Formula  System  Method  Remark  ¹¹⁵In C_Q [MHz]
melt-quenched amorphous InGaZnO$_{4}$ (quench rate 270 K/ps)  In atom (bonded to 5 O; 4.00 Å from the defect) at interstitial H (charge -1; as H on metal; nearest metals In at 1.8 Å, Zn at 2.0 Å, Zn at 2.5 Å, Ga at 3.2 Å and Zn at 3.2 Å)  HSE06 on r2SCAN geometries  such values missed their lab check, which had only other elements; a learned potential made the glass; usually not the lowest form at this charge; includes a lasting rearrangement of the glass  372